Computed values

Q: What does DFT-PBEsol give for Au$_{3}$Cu$_{5}$ (Cmmm) ((001) in-plane biaxial strain of +1.2%) (remark: without LO-TO splitting)?
A: The top optical phonon is 209 cm⁻¹.

Q: What does hybrid DFT (HSE06) give for CoPt5 (P4/mmm) (remark: without LO-TO splitting)?
A: The top optical phonon is 231 cm⁻¹.

Task: estimate the DFT-PBEsol result for Ca$_{2}$Co$_{4}$B$_{4}$ON (Cmmm) (under uniaxial strain of -1.2% in the [100] direction) (remark: without LO-TO splitting).
Answer: top optical phonon 1199 cm⁻¹

Q: What does PET-MAD-S 1.6 (machine-learned potential) give for CaZnGe (P4/nmm) (remark: without LO-TO splitting)?
A: The top optical phonon is 208 cm⁻¹.

Task: estimate the BEEF-vdW result for KGaSn (P6$_{3}$/mmc) (remark: doubtful: the smearing may have much effect on the result; without LO-TO splitting).
Answer: top optical phonon 189 cm⁻¹

Q: What does SevenNet-l3i5 (machine-learned potential) give for HgCd4SeTe4 (R3m) (remark: without LO-TO splitting)?
A: The top optical phonon is 165 cm⁻¹.

Q: What does DFT-PBEsol give for BaPbTe$_{2}$ (R3m) (remark: without LO-TO splitting)?
A: The top optical phonon is 108 cm⁻¹.

Task: estimate the DFT (r2SCAN) result for Ti$_{3}$Al$_{5}$ (Pmmm) (remark: without LO-TO splitting).
Answer: top optical phonon 363 cm⁻¹

Task: estimate the DFT (r2SCAN) result for In3GaSb4 (I-42m) (remark: without LO-TO splitting).
Answer: top optical phonon 205 cm⁻¹

Task: estimate the PET-OMAD-S (machine-learned potential) result for Cu3AsS4 (P-43m) (remark: without LO-TO splitting).
Answer: top optical phonon 317 cm⁻¹

Q: What does DFT-PBEsol give for AgIn3As2Te2 (P-4m2) (remark: without LO-TO splitting)?
A: The top optical phonon is 207 cm⁻¹.

Task: estimate the MACE-MPA-0 (machine-learned potential) result for HgZn$_{4}$SSe$_{4}$ (R3m) ((10$\bar{1}$0) in-plane biaxial strain of +0.5%) (remark: without LO-TO splitting).
Answer: top optical phonon 292 cm⁻¹